Calculated properties

r2SCAN predicts that Al$_{3}$NP$_{2}$ (space group P$\bar{4}$m2, No. 115) (remark: doubtful) has a hole mass (harmonic mean over directions) of 0.417 m_e.
r2SCAN gives Pt4VMnTa2 (space group Cmmm, No. 65) a calculated band gap of 0.00 eV.
PBEsol gives MgGa$_{5}$ (space group P$\bar{6}$2m, No. 189) a lowest optical phonon at the zone centre (negative if imaginary) of 54.50 cm⁻¹.
HSE06+D3(BJ) gives SiGe$_{5}$P$_{6}$ (space group Cm, No. 8) a volume of 20.4 Å³ per atom.
PBEsol gives Ti$_{4}$Ru$_{3}$Cu (space group Pmmm, No. 47) (remark: without LO-TO splitting) a highest zone-center phonon of 300 cm⁻¹.
r2SCAN+rVV10 predicts that mercury(II) cyanamide (HgCN$_{2}$) (space group P2$_{1}$/c, No. 14) (+2.4% strain along [001], no Poisson relaxation) has a calculated smallest direct gap of 2.438 eV.
Experimentally, Ga2Se3 (phase not stated) has a band gap of 1.9 eV. HSE06 predicts that digallium triselenide (Ga$_{2}$Se$_{3}$) (space group I4$_{1}$md, No. 109) has a calculated band gap of 2.76 eV.
r2SCAN+SOC gives Ag$_{2}$CdGeSe$_{2}$Te$_{2}$ (space group C2, No. 5) (remark: doubtful: the gap is so narrow that the bands may be crossed or inverted) a calculated band gap of 0.14 eV.
PBEsol+DMFT predicts that La$_{4}$NiPt$_{3}$Si$_{4}$ (space group C2, No. 5) (external pressure of 1.5 GPa) has a largest lasting moment of a d shell in the paramagnet of 0.068 μB, a largest instantaneous moment of a d shell of 1.000 μB and a mass enhancement of the quasiparticles of 1.035.
r2SCAN gives Sc$_{4}$La$_{3}$BiO$_{12}$ (space group P1, No. 1) (biaxial ε$_{∥}$ = -2%, (001) plane) a volume of 13.1 Å³ per atom.
WC predicts that KYS2 (space group R-3m) (-1% biaxial strain in the (11-20) plane) has a lowest optical phonon at the zone centre (negative if imaginary) of 112.0 cm⁻¹.
r2SCAN gives Ca4N2HI (space group R-3m) (remark: without LO-TO splitting) a highest zone-center phonon of 800 cm⁻¹.
optB88-vdW gives PbMg3SeTe3 (space group Pmm2) a volume of 35.9 Å³ per atom.
LDA predicts that zirconium(IV) sulfide (ZrS$_{2}$) (space group R$\bar{3}$m, No. 166) has a lowest optical phonon at the zone centre (negative if imaginary) of 27.17 cm⁻¹.
PBEsol predicts that Ca2SnGeS4 (space group P2/m) (on the lattice of Ca2SnGeSe4) (remark: without LO-TO splitting) has a highest zone-center phonon of 229 cm⁻¹.
SCAN+rVV10 gives CoSr$_{2}$I$_{6}$ (space group C2/m, No. 12) (remark: doubtful: it includes the strain energy of another functional's geometry) a formation energy of -1.54 eV per atom.
HSE12s gives PtZn$_{3}$ (space group P6$_{3}$/mmc, No. 194) a density of states within about 0.2 eV of the Fermi level of 0.287 states/eV per atom.
r2SCAN predicts that Ga$_{3}$P$_{2}$As (space group P6$_{3}$mc, No. 186) (remark: without LO-TO splitting) has a highest zone-center phonon of 386 cm⁻¹.
PBEsol predicts that PrMn$_{2}$SiGe (space group Cmcm, No. 63) has a mean distance from Ge to its 5 nearest neighbours of 2.422 Å.
optB86b-vdW gives CaY$_{2}$Pt$_{2}$Au (space group I4mm, No. 107) (remark: doubtful: it includes the strain energy of another functional's geometry) a formation energy of -1.06 eV per atom.
r2SCAN+SOC predicts that Ti$_{3}$C$_{2}$ (space group P$\bar{3}$m1, No. 164) (keeping the Zr$_{3}$C$_{2}$ lattice) (remark: doubtful: a control may not isolate what it is meant to, or may not be quite as described) has a density of states within about 0.2 eV of the Fermi level of 0.625 states/eV per atom.
r2SCAN predicts that RbCuSe (space group P$\bar{6}$m2, No. 187) (remark: doubtful) has a hole mass (harmonic mean over directions) of 0.353 m_e.
optB86b-vdW gives RuPt$_{3}$Cu$_{2}$Al$_{6}$ (space group I4mm, No. 107) (remark: doubtful: it includes the strain energy of another functional's geometry) an energy of mixing from Ru2CuAl3 and Pt2CuAl3 in the P4/mmm structure of -11.45 meV/atom.
SevenNet-0 (machine-learned potential) predicts that La$_{2}$AsTe (space group R3m, No. 160) has a formation energy of -1.62 eV per atom.
PBEsol gives Bi2Te2SeS (space group P-1) (on the lattice of Sb2Te2SeS) (remark: without LO-TO splitting) a highest zone-center phonon of 257 cm⁻¹.
PBEsol gives ScPt$_{2}$Zn (space group I4/mmm, No. 139) (-0.75% [100] uniaxial strain) a calculated band gap of 0.00 eV.
r2SCAN predicts that GeSb$_{2}$Se$_{2}$Te$_{2}$ (space group R$\bar{3}$m, No. 166) (biaxial ε$_{∥}$ = -1%, (10$\bar{1}$0) plane) has a volume of 27.0 Å³ per atom.
r2SCAN predicts that ScNiF$_{6}$ (space group R$\bar{3}$, No. 148) has a density of 3.489 g/cm³, a mean distance to the nearest neighbour of 1.909 Å, a lattice constant a of 5.149 Å, a lattice constant c of 13.53 Å and a mean distance from the Ni site to its 6 nearest neighbours of 1.894 Å.
PBEsol predicts that Sr$_{2}$PN (space group Cm, No. 8) has a volume of 25.5 Å³ per atom.
AM05 predicts that AgRu$_{7}$ (space group P4/mmm, No. 123) has a density of states within about 0.2 eV of the Fermi level of 0.991 states/eV per atom.
LDA predicts that CdI2-type vanadium ditelluride has a magnetic moment of 0.26 μB per atom.
TASK gives RbCdPO4 (space group I-4) an electron effective mass of 0.64 electron masses.